Simulation summary

HSE06 gives V_N + Cl near the Al2O3/Al0.25Ga0.75N(0001) interface (depth 1.5 Å in the Al0.25Ga0.75N, Ga-polar (0001) face against Al2O3, interface 1) (remark: one site in one model; the defect moves or rebonds away from this site; not checked against measurements) an E_pass (vs. Cl2 molecules, E_F at Al0.25Ga0.75N midgap, exothermic if negative) of -0.61 eV and a passivation energy ΔE_pass with HCl as precursor and 1/2 H2 as by-product (negative = exothermic), E_F at midgap of Al0.25Ga0.75N of 0.37 eV.